{"compound": "SiGe3P4Br4", "space_group": "#5", "method": "rev-vdW-DF2", "average distance d_avg from Si to the 2 nearest atoms [Å]": 2.225, "average distance d_avg from Ge to the 2 nearest atoms [Å]": 2.229}
{"compound": "Si3GeC2O2S2", "space_group": "#1", "method": "PBE", "average distance d_avg from Si to the 2 nearest atoms [Å]": 1.722}